Simulation summary

Formula, System, Functional, Remark, Shortest bond from adsorbate Cu to surface Al [Å], Shortest bond from adsorbate O to surface Al [Å], Longest C-C bond length within the adsorbate [Å], Cu-O bond length within the adsorbate [Å], Longest C-O bond length within the adsorbate [Å]
Cu(acac)2 adsorbed on Al-terminated θ-CuAl2(001) precovered with 15.9 Al per nm², "1.83 nm² cell, acac: acetylacetonate", rev-vdW-DF2, a bond is so stretched that an adsorbate may be little more than its pieces; an adsorbed state may be short-lived; it may split as it lands, 2.42, 1.80, 1.51, 2.02, 1.31